Task: estimate the r²SCAN with the RPA's correction result for a neutral Pt vacancy in PdPt6Cu in Fm-3m.
Answer: V_Pt formation energy (RPA-corrected) 1.46 eV

Q: What does r²SCAN with the RPA's correction give for a neutral Pt vacancy in ErPt7 in Fm-3m?
A: The V_Pt formation energy (RPA-corrected) is 1.26 eV.

Task: estimate the r²SCAN with the RPA's correction result for a neutral Pt vacancy in TmPt3 in Pm-3m.
Answer: V_Pt formation energy (RPA-corrected) 2.03 eV

Q: What does r²SCAN with the RPA's correction give for a neutral Pt vacancy in LiPtBi in F-43m?
A: The V_Pt formation energy (RPA-corrected) is 0.88 eV.

Task: estimate the r²SCAN with the RPA's correction result for a neutral Pt vacancy in KPt3Ga2 in P6/mmm.
Answer: V_Pt formation energy (RPA-corrected) 1.55 eV

Task: estimate the r²SCAN with the RPA's correction result for a neutral Pt vacancy in Pt5SiSb in P4/mmm.
Answer: V_Pt formation energy (RPA-corrected) 0.02 eV

Task: estimate the r²SCAN with the RPA's correction result for a neutral Pt vacancy in TiPt2 in Immm.
Answer: V_Pt formation energy (RPA-corrected) 2.38 eV

Q: What does r²SCAN with the RPA's correction give for a neutral Pt vacancy in MgPt7 in Fm-3m?
A: The V_Pt formation energy (RPA-corrected) is 1.41 eV.